HSE06 gives a carbon dopant on an oxygen site in polar orthorhombic HfO<sub>2</sub> [Pca2<sub>1</sub>] (4-coordinate O site, mean O–Hf bond length 2.18 Å, spin-only moments 1 μB (charge +5) and 0 μB (charge +4)) (remark: it has rearranged away from the named sites; one charge is never the lowest (negative U); an unsure charge correction; a lower structure may be missing; such values missed their lab check) an emission width at 0 K (electron capture at charge +5) of 0.65 eV.
HSE06 on r2SCAN geometries predicts that an extra Be atom in FSG dielectric (SiOF) (7% F) (total charge +2, E<sub>F</sub> halfway between the band edges, sample mean over cells with the metal at each cell's lowest-energy site) (remark: not checked against measurements; the glass is a bond-switching model) has a solution energy (against a free Be atom) of -2.77 eV.
r2SCAN+rVV10//rev-vdW-DF2 predicts that MoO<sub>2</sub>(acac)2 on O-precovered Mo(110) (4.6 O per nm²) (1.75 nm² cell, acac: acetylacetonate) (remark: the same calculation in rev-vdW-DF2 missed its lab check on clean surfaces; an adsorbed state may be short-lived) has a change in adsorption energy from the clean surface (positive if weaker) of 0.52 eV.
rev-vdW-DF2//r2SCAN+rVV10 gives the reaction O(surface) + F2(g) → 2 F(surface) + 1/2 O2(g) on rearranged form of fluorinated α-Al2O3(1-102), with terminal F and bridging F, after replacing 1.6 O per nm² by 2 F each (surface unit cell of 1.22 nm²) (remark: not checked against measurements; a rebuilt layer, which a real surface needn't reach) a mean reaction energy (from zero up to this coverage) of -4.71 eV.
RPBE//rev-vdW-DF2 gives the reaction cyclo[CH2CH2CHCHCH2CHCHCH]* → cyclo[CH2CHCHCH2CHCHCHCH]* + H* on Rh(100) (remark: not checked against measurements) a reaction energy (each species adsorbed separately) of -0.40 eV.
HSE06 ΔSCF on r2SCAN geometries predicts that an In atom (with a share of the trapped electrons; neighbours O at 2.17, 2.20, 2.25 and 2.36 Å; nearest metal Ga at 2.66 Å; 4.73 Å from the defect) at an O vacancy holding one H (charge -1; as H on metal; the missing O was bonded to 1 In, 1 Ga and 1 Zn; nearest metals Zn at 1.5 Å, In at 2.1 Å, Ga at 2.5 Å, Zn at 3.3 Å and Zn at 3.4 Å) in a-InGaZnO (In:Ga:Zn = 5:1:3) (remark: not checked against measurements; a learned potential made the glass; it may ionize in a larger cell; metals trap two of the electrons, and in HSE06 such forms are almost never as stable as charge +1; without the cell's charged background, about 0.2 eV higher per unit of positive charge) has a core-level In 3d binding-energy shift (relative to its element's mean in the defect-free film) of -0.39 eV.
PBEsol gives the band of the bend of CH bonded to two C and Ru (mixed with the C-C stretch of CH bonded to two C and Ru; the 3rd highest in wavenumber of 6 such; 2 modes per cell) at the reacting site before the step O-Ru(C5H5)(CO)2* + H2O → O-Ru(OH)(CO)2* + CpH (earlier: RuCpEt(CO)2 binds at O-H and loses Et as C2H6) on alpha-cristobalite SiO<sub>2</sub> (101) surface carrying 4.9 × 10¹⁴ single silanols/cm² (1.6 nm² supercell) (remark: not checked against measurements) an infrared intensity (per cell, field normal to the surface) of 2.8 km/mol.
DD-PBE0 on HSE06 geometries gives a scandium dopant on a gallium site adjacent to the gallium vacancy in α-GaN (charge -1, spin 1, about Cs symmetry, nucleus: Ga with 4 N at 1.85 to 1.98 Å, 3.31 Å from the atom with the most spin, mean of 2 alike) a quadrupole coupling eQVzz/h of ⁶⁹Ga of -24.7 MHz and a net spin on the atom (in its Voronoi cell) of -0.001 electrons.
r²SCAN gives a lithium dopant on a gallium site in ordered Ga<sub>0.125</sub>Al<sub>0.875</sub>N [Cm] (ordered phase of the alloy) a unpaired electrons (charge -1) of 1 and a unpaired electrons (charge -2) of 0.0.
ωB97M(2) with measured sublimation enthalpies and rev-vdW-DF2's formation energy of the solid gives RuF5(g) + 4/3 Al(CH3)3(g) → RuAl(s) + 1/3 AlF3(g) + 4 CH3F(g) (remark: the same calculation in ωB97M-V missed its lab check) a reaction enthalpy at 298 K of -5.80 eV.
HSE06 predicts that a germanium dopant on a lanthanum site adjacent to the oxygen vacancy in hexagonal La<sub>2</sub>O<sub>3</sub> (charge 0, spin 1/2, on the O site with 4 La at a mean 2.39 Å, about Cs symmetry, nucleus: O with 1 Ge at 1.91 Å and 3 La at 2.49 to 2.64 Å, 1.91 Å from the atom with the most spin, mean of 2 alike) (remark: this charge is never the stable one) has a principal ¹⁷O hyperfine value (smallest in size) of 2.79 MHz, a principal ¹⁷O hyperfine value (middle in size) of 4.32 MHz, a principal ¹⁷O hyperfine value (largest in size) of -20.4 MHz and a core-polarization part of the isotropic ¹⁷O hyperfine coupling of 5.72 MHz.
HSE06 predicts that Pt on Ti's site in rutile TiO2 [P42/mnm] (charge +1, spin 1/2, about C1 symmetry, nucleus: O with 3 Ti at 1.93 to 1.99 Å, 2.76 Å from the atom with the most spin, mean of 2 alike) has a net p spin on the atom (in its PAW sphere) of 0.015 electrons.